## HfNbSnS$_{6}$ [R3]
LDA results
remark: doubtful: it includes the strain energy of another functional's geometry
formation energy: -1.03 eV per atom

## Au2TeBr6 [R-3]
r²SCAN+D3(BJ) results
formation energy: -0.37 eV per atom

## SrIr2SiGe [I4mm]
PBEsol results
formation energy: -0.78 eV per atom

## KCd$_{2}$Hg$_{2}$As$_{3}$ [R-3m]
PET-MAD-S 1.6 (machine-learned potential) results
formation energy: -0.23 eV per atom

## In$_{2}$Al$_{2}$PAs$_{3}$ [Cmmm]
PBEsol results
formation energy: -0.09 eV per atom

## C2H6Zn [P21/c]
PET-MAD-S 1.6+D3(BJ) (machine-learned potential) results
formation energy: -0.05 eV per atom

## Nb$_{3}$WFe$_{2}$ [P4/mmm], FM spin arrangement
PBEsol results
formation energy: -0.03 eV per atom

## Si4CSn3 [Pmm2]
HSE06 results
remark: doubtful: it includes the strain energy of another functional's geometry
formation energy: 0.41 eV per atom

## Fe2Co5 [R-3m]
PBEsol results
formation energy: 0.06 eV per atom

## Mo3AsP2 [R32], R32 order with 58% unlike pairs
PET-MAD-S 1.6 (machine-learned potential) results
formation energy: -0.55 eV per atom

## C$_{4}$H$_{12}$CuN$_{2}$O$_{6}$ [C2/c]
vdW-DF-C09 results
formation energy: -0.71 eV per atom

## Zn$_{4}$SiGe$_{3}$As$_{8}$ [C2]
r2SCAN results
formation energy: -0.20 eV per atom

## Al7P5As2 [I-4m2]
MS-PBEl results
remark: doubtful: it includes the strain energy of another functional's geometry
formation energy: -0.66 eV per atom

## K2TlInSb2 [Cm]
LDA results
formation energy: -0.33 eV per atom

## A15 V$_{3}$Pd [Pm-3n]
SCAN results
remark: doubtful: it includes the strain energy of another functional's geometry
formation energy: -0.22 eV per atom

## NiSi$_{2}$ (nickel disilicide) [C2/m]
PBEsol results
formation energy: -0.34 eV per atom
measured: NiSi2 (CaF2 type, Fm-3m): formation enthalpy = -20.7 kcal/mol

## Ti$_{2}$Ag$_{3}$ [I4/mmm]
PBEsol results
formation energy: 0.06 eV per atom

## Ti$_{2}$MoSeTe$_{5}$ [Cm]
rVV10 results
formation energy: -0.44 eV per atom

## NbTiSe$_{4}$ [Cmmm]
OFR2 results
formation energy: -0.92 eV per atom

## IrCu6 [R-3m]
LDA results
formation energy: 0.09 eV per atom

## SrAg$_{2}$SiS$_{3}$Se [P1]
r2SCAN results
formation energy: -0.99 eV per atom

## Sc$_{6}$YInAl$_{4}$N$_{12}$ [Cm]
r2SCAN results
formation energy: -1.57 eV per atom

## ordered Sb$_{4}$Se$_{0.5}$S$_{2.5}$ [C2/m]
r²SCAN+D3(BJ) results
formation energy: -0.18 eV per atom

## FePt$_{4}$Zn [P4/mmm]
PBEsol results
formation energy: -0.29 eV per atom